According to r²SCAN, Al2CeEuO6 (space group Imm2) has a V/N of 10.5 A^3/atom. At the r²SCAN+rVV10 level, As2TeZr (space group Pm) shows a V/N of 25.3 A^3/atom. At the r²SCAN level, MnO5Pa (space group C2/c) shows a calculated band gap with SOC of 0.00 eV. According to r²SCAN, MgIr (space group Cmmm) has an E_form of -0.31 eV atom⁻¹. According to r²SCAN, Hf6InSn (space group P4/mmm) has a Fermi-level DOS projected onto Hf 5d orbitals (per eV per Hf atom) of 0.67, a Fermi-level DOS projected onto In 5s orbitals (per eV per In atom) of 0.017, a Fermi-level DOS projected onto In 5p orbitals (per eV per In atom) of 0.44, a Fermi-level DOS projected onto Sn 5s orbitals (per eV per Sn atom) of 0.014 and a Fermi-level DOS projected onto Sn 5p orbitals (per eV per Sn atom) of 0.39. At the r²SCAN+U level, Cr2MgO10P2 (space group P-1) shows a nearest-neighbour P–O distance of 1.51 angstrom, a nearest-neighbour Cr–O distance of 1.83 angstrom and a nearest-neighbour Mg–O distance of 2.02 angstrom. According to r²SCAN, Y2Pt4InSn3 (space group P-4m2) has a free-carrier plasma energy without interband screening of 4.81 eV, a lowest unscreened intraband plasma energy over electric-field directions of 4.13 eV, a first (lowest) plasmon energy of 13.81 eV, a plasmonic figure of merit −ε′/ε″ at 633 nm of 0.19, a solar energy absorption of an opaque layer of 42 % and a VLT (10 nm film) of 38 %. At the r²SCAN level, FeIrZn (space group Cmcm) shows a maximum sphere-projected spin moment of 3.10 μ_B. According to r²SCAN, HfMn9Ta2 (space group R-3m) has an E_form of -0.01 eV atom⁻¹. According to r²SCAN, Mg6Ag10In (space group P-31m) has a DOS at EF of 0.31 per eV per atom. According to r²SCAN, In3IrSn (space group C2/m) has a reflectivity (450 nm) of 55 %, a reflectivity (550 nm) of 57 %, a reflectivity (633 nm) of 59 % and a reflectivity (650 nm) of 60 %. At the r²SCAN level, Cu2Li2Se4Zr (space group C2/m) shows a r2SCAN band gap before spin-orbit correction of 0.09 eV.